| Formula | Space group | Case | Functional | Result |
|---|---|---|---|---|
| Mg2Al | C2/c | - | DFT-PBEsol | average DOS within approximately ±0.2 eV of the Fermi level 0.440 states/eV per atom |
| YHf4Co5 | P4/mmm, No. 123 | - | DFT-r2SCAN | average DOS within approximately ±0.2 eV of the Fermi level 0.898 states/eV per atom |
| WCuNi6 | P4/mmm, No. 123 | - | DFT-r2SCAN | average DOS within approximately ±0.2 eV of the Fermi level 0.755 states/eV per atom |
| Fe5Ir | Cmmm | - | vdW-DF | average DOS within approximately ±0.2 eV of the Fermi level 0.864 states/eV per atom; near-EF spin polarization 21.20 %; largest on-site spin moment 2.518 Bohr magnetons |
| Ni2AuSn | P4/mmm, No. 123 | - | SCAN | average DOS within approximately ±0.2 eV of the Fermi level 0.519 states/eV per atom; avg. Fermi velocity vF 4.252 10⁵ m/s |
| NiAgRu6 | P2/m | - | DFT-r2SCAN | average DOS within approximately ±0.2 eV of the Fermi level 0.939 states/eV per atom; G_Hill 138.4 GPa; VRH-averaged elastic modulus E 353.6 GPa; VRH Poisson's ratio 0.278; polycrystalline longitudinal sound velocity 6.188 km s⁻¹; isotropic aggregate VS 3.432 km s⁻¹ |
| Hf2Ni2SiGe3 | Amm2 | - | r2SCAN+rVV10 | average DOS within approximately ±0.2 eV of the Fermi level 0.271 states/eV per atom |
| Pt3Si | C2/m | +1.5% biaxial strain in the (001) plane, other dimensions held | DFT-r2SCAN | average DOS within approximately ±0.2 eV of the Fermi level 0.206 states/eV per atom; energy relative to the unstrained structure 9.849 meV/atom; average in-plane stress (tensile positive) 6.750 GPa |